Computed values

Within r2SCAN, Ta2WN3 (space group R32) (remark: without LO-TO splitting) is found to have a highest phonon wavenumber at q = 0 (without LO–TO splitting) of 582 1/cm.

YBiCr2O6 (space group R3) (under biaxial strain of +1.2% in the (0001) plane) was studied in PBE, where its max. atomic spin moment m_s equals 2.713 Bohr magnetons, its E_strain equals 2.367 meV/atom and its half-trace of the in-plane stress tensor (compression negative) equals 2.592 GPa.